Computed values

[r2SCAN meta-GGA] As₂CoHf₂ [P6₃/mmc, No. 194]: magnetic moment on the cobalt atom = 0.83 μ_B
[r2SCAN meta-GGA] PtSc₃Zn [Cmcm, No. 63]: magnetic moment per atom = 0.00 μ_B/atom
[r²SCAN+rVV10 shifted to the HSE06 gap] BiCeK₂Se₄ [P2/m, No. 10]: refractive index (589 nm, nearly ⊥ ab plane) = 2.31, refractive index at 589 nm in a direction 3° from the a axis = 2.50, real part of the refractive index for E ∥ b at 589 nm = 2.54
[r²SCAN+rVV10] Li2PbGeTe4 [Cm]: occupation n_5s per Te atom = 1.8, barycentre of the filled part of the Te 5s band referenced to the valence band edge Ev = -10.65 eV, occupation n_5p per Te atom = 4.5, barycentre of the filled part of the Te 5p band referenced to the valence band edge Ev = -2.05 eV